Calculated properties

| compound | symmetry | system | method | remark | result |
|---|---|---|---|---|---|
| O interstitial defect in the vicinity of the monoclinic HfO₂(001)/a-SiO₂ interface | - | 2.3 Å into the monoclinic HfO2 from interface 2, bonded to 3 Hf at charge 0, bonded to 3 Hf at charge -2 | HSE06 | one site in one model; the defect moves or rebonds away from this site; its depth differs with its charge; this method missed its lab check | effective electron correlation energy, U_eff, of the defect in charge state -1 -0.33 eV |
| amorphous Ga-Zn-O with Ga:Zn = 1:1 | - | Zn atom (with a share of the trapped electrons; neighbours O at 1.92, 2.04 and 2.14 Å; nearest metal Ga at 2.35 Å; 2.36 Å from the defect) at an O vacancy holding one H (charge -1; as H on metal; the missing O was bonded to 2 Ga and 1 Zn; nearest metals Ga at 1.8 Å, Ga at 1.8 Å, Zn at 2.4 Å, Zn at 3.0 Å and Zn at 3.3 Å) | r2SCAN | a learned potential made the glass; metals trap two of the electrons | change in s-orbital occupation in the atomic sphere relative to the same atom in the defect-free structure 0.09 |
| Br-covered Mo(100) at a coverage of 1.3 Br atoms/nm², starting from the clean surface | - | removal of one surface atom as Mo(g), in-plane supercell area: 0.79 nm2 | r2SCAN+rVV10 | not checked against measurements; a rebuilt layer, which a real surface needn't reach; an upper bound; r2SCAN+rVV10's magnetism here may be an artefact | removal energy at the easiest site found, with any ligands taken from the surface 6.43 eV |
| outward migration of hydrogen at the Rh(211) stepped surface | - | 15.5 atoms of H per nm² adsorbed (11 per cell), weakest-bound atom's move from its most favourable site 2.15–4.3 Å below the surface to its most favourable site at most 2.15 Å below, the others remaining on the surface, no tunnelling contribution | rev-vdW-DF2 + harmonic transition-state theory | not checked against measurements | log₁₀(k/s⁻¹) at 200 °C 7.9; log₁₀(k/s⁻¹) at 300 °C 8.8; log₁₀(k/s⁻¹) at 400 °C 9.4 |
| the reaction Rh(CH2CHCH2)(CO)* → Rh(CO)* + CH2CHCH2* on Al/Rh-terminated RhAl(110) precovered with 4.9 AlCl per nm² | - | 1.01 nm² cell | RPBE//rev-vdW-DF2 | - | reverse activation energy relative to the separately adsorbed products 0.98 eV; difference in gas-referenced transition-state energy between the covered and clean surfaces (covered − clean) -0.56 eV |
| F⁻ attack on Si(SiH₃)₃–H (molecular model of silicon) in water with rupture of the Si–H bond | - | plus 4 explicit H2O, etchant conc. 1 M, proceeding associatively | LC-ωPBE-D3(BJ)/SMD//B3LYP-D4 | this method missed its lab check | Gibbs energy change ΔG for forming the prereaction complex from the separated reactants at 25 °C 29.7 kJ/mol; ΔG of TS1 for Si-F bond formation at 25 °C with respect to the separate reactants 68.1 kJ/mol; G(adduct intermediate) − G(separated reactants) at 25 °C 62.8 kJ/mol; ΔG(TS2, Si–H cleavage + H transfer) vs. separated reactants at 25 °C 125.1 kJ/mol; relative free energy of the product complex (PC) at 25 °C, with the sum of the isolated reactants set to zero 12.4 kJ/mol |
| MoSi2 | I4/mmm | free-standing 2.04 nm diameter [100] nanowire, 78 atoms per repeat, as Mo26Si52, 300 K, current along the wire | PBEsol on rescaled r2SCAN geometries | not checked against measurements; functionals differ widely on its moments; its moments gain little, and may vanish with more k-points | ballistic conductance 14.1 G₀; area-normalized ballistic conductance 0.336 ×10¹⁵ S/m²; ballistic conductance per unit area relative to bulk 2.85; σ/σ_bulk (same constant τ) 1.27 |
| pre-reaction complex of the gas-phase protolysis WBr₅ + CH₃CH(CH₃)OH → W(CH₃CH(CH₃)O)Br₄ + HBr | - | S = 1/2 | ωB97M-V//ωB97X-D3(BJ) | not checked against measurements; strong spin-orbit coupling is left out | enthalpy change from the free reactants at 298 K -86.8 kJ/mol |
| amorphous In-Ga-O with In:Ga = 1:2 | - | O atom (bonded to 3 Ga; 3.09 Å from the defect) at interstitial H (charge +1; as a hydroxyl; nearest metals Ga at 2.3 Å, Ga at 2.5 Å, Ga at 2.6 Å, In at 2.8 Å and In at 2.9 Å) | r2SCAN | not checked against measurements; a learned potential made the glass; without the cell's charged background, about 0.2 eV higher per unit of positive charge; with the core hole its sign may differ | initial-state O 1s core-level binding energy shift relative to the O average in the defect-free film 0.19 eV; initial-state contribution to the O 1s binding energy shift, referenced to the same atom with no defect present 0.15 eV |
| gas-phase dissociation SnEt4 → SnEt3 + C2H5 | - | - | CCSD(T)//ωB97X-D3(BJ) | not checked against measurements | BDE at 0 K 2.82 eV |
| amorphous Ga-Zn-O with Ga:Zn = 1:2 | - | O atom (neighbours Ga at 1.93 Å (which has 4 O), Zn at 1.95 Å (4 O), Zn at 2.00 Å (4 O), Zn at 2.11 Å (5 O); 1.43 Å from the defect) at an O vacancy (charge +2; the missing O was bonded to 1 Ga and 3 Zn; nearest metals Ga at 1.8 Å, Zn at 2.2 Å, Zn at 2.3 Å, Zn at 2.3 Å and Zn at 3.1 Å) | r2SCAN | such values missed their lab check; a learned potential made the glass; the sign means little, as η is near 1 | C_Q (e²qQ/h) of ¹⁷O 2.16 MHz; quadrupolar asymmetry 0.87 |
| amorphous phase of In-Ga-Zn-O with 1:1:2 cation stoichiometry | - | metal atom (of those within 4 Å) whose 1s level changes most at interstitial H (charge +1) | r2SCAN | such values missed their lab check, which had only other elements; a learned potential made the glass; some sites include a lasting rearrangement of the glass | mean abs(C_Q) of ¹¹⁵In over 6 sites where the atom is In 189 MHz; unsigned quadrupolar coupling C_Q of the ¹¹⁵In nucleus, lowest value among 6 sites where the species is In 100 MHz; largest ¹¹⁵In NMR quadrupolar coupling magnitude C_Q among 6 sites where the atom in question is indium 337 MHz; variability (1 SD) in the magnitude of the ¹¹⁵In QCC (C_Q) across 6 In-occupied sites 90 MHz |